First-principles data

## wurtzite AlN alloyed with Be at 8.33% of the metal sites and O at 8.33% of the non-metal sites, zero stress, one Al$_{44}$Be$_4$N$_{44}$O$_4$ special quasirandom structure (SQS), single-domain
r²SCAN+rVV10 results
remark: not checked against measurements
piezoelectric constant e33: 1.60 C/m²
piezoelectric constant e31: -0.38 C/m²
piezoelectric constant e15: -0.23 C/m²
piezoelectric constant e31,f of a clamped film: -0.80 C/m²

## polar orthorhombic HfO$_2$ (space group Pca2$_1$), N atom occupying an O lattice site complexed with a Ti atom occupying a Hf lattice site (NO–TiHf), ground-state structure at each charge state q
HSE06 results
remark: not checked against measurements
lowest principal value of the elastic dipole (positive if it expands the crystal) (charge +1, Fermi level at the valence band top): -5.6 eV
middle principal value of the elastic dipole (positive if it expands the crystal) (charge +1, Fermi level at the valence band top): -1.5 eV
highest principal value of the elastic dipole (positive if it expands the crystal) (charge +1, Fermi level at the valence band top): 2.9 eV

## a single Cu adatom on one layer of pseudomorphic Ag on W(110)
transition-state theory on PBEsol with r²SCAN+rVV10's prefactor results
remark: not checked against measurements; the clean slab's structure differs between functionals; the added element's arrangement is assumed
rate per path of hopping in the easiest direction (25 °C): 7.9e+06 s⁻¹
rate per path of hopping in the easiest direction (100 °C): 9.8e+07 s⁻¹
rate per path of hopping in the easiest direction (250 °C): 1.7e+09 s⁻¹
rate per path of hopping in the easiest direction (400 °C): 8.4e+09 s⁻¹

## a-In–Ga–Zn–O with cation ratio In:Ga:Zn = 1:2:1, O atom (bonded to 2 In, 1 Ga and 1 Zn at 1.93 to 2.32 Å), non-defective cell, melt-quench realization 3
r²SCAN with semicore states results
remark: such values missed their lab check; a learned potential made the glass
quadrupole coupling C_Q of ¹⁷O: 3.08 MHz

## amorphous In-Ga-Zn oxide (In:Ga:Zn = 2:1:2), O atom (bonded to 2 In, 1 Ga and 1 Zn; 3.74 Å from the defect) at an O vacancy holding two H (charge 0; as two H on metals; the missing O was bonded to 3 In and 1 Ga; nearest metals Ga at 1.9 Å, In at 2.3 Å, In at 2.6 Å, In at 2.6 Å and Ga at 3.3 Å)
HSE06 on r²SCAN geometries results
remark: such values missed their lab check; a learned potential made the glass
quadrupole coupling C_Q of ¹⁷O: 2.61 MHz

## gaseous Nb(NtBu)(NEt2)3
PBE0-D3(BJ) results
dipole moment: 1.06 D
HOMO energy: -5.56 eV
calculated HOMO-LUMO gap: 5.30 eV
zero-point energy: 1424.1 kJ/mol
standard entropy at 298 K: 792 J/(mol K)
harmonic wavenumber of the strongest infrared band: 1317 cm-1

## the gas-phase dissociative ionization e⁻ + ZrH3(SH) → ZrH2(SH)⁺ + H + 2 e⁻
r²SCAN-D4//ωB97X-D3(BJ) results
remark: not checked against measurements
thermochemical threshold energy at 0 K: 10.14 eV

## amorphous InGaZnO4, reaction Zn-O + HF → Zn-F + H-O of one molecule with one Zn-O bond, at one 1.99 Å bond picked as typical, with the attacked Zn bonded to 4 O, and the leaving O to 3 Zn and 1 In at angles of 107°, 108° and 126° to the bond, in the product
r²SCAN+rVV10 results
remark: a learned potential made the glass; other bonds change too; the molecule falls apart with no barrier
Bader charge of the attacked Zn: 1.29 e
Bader charge of the leaving O: -1.31 e
Bader charge of the molecule's F: -0.81 e
Bader charge of the transferred H: 0.63 e